DFT results

crystal & symmetry & system & theory & remark & average electron effective mass [mₑ] \\
\hline
Cd4ZnSe2Te3 & No. 44 & - & PBEsol & - & 0.05 \\
NiCO3 & R-3c & +1% uniaxial strain along [11-20] & PBEsol & doubtful & 7.57 \\
SbAgF4 & No. 166 & - & PBE & - & 0.76 \\
GeSi3O8 & No. 12 & - & PBE+D3 & - & 0.45 \\
Sr2CdWO6 & No. 225 & on the lattice of Sr2MgWO6 & PBEsol & - & 2.32 \\
lithium niobite (LiNbO2) & - & +1% biaxial strain in the (0001) plane & PBEsol & - & 1.59 \\
PtTe2 & - & sheet & r2SCAN & - & 0.38 \\
YSc2GaN4 & No. 139 & - & PBEsol & - & 0.27 \\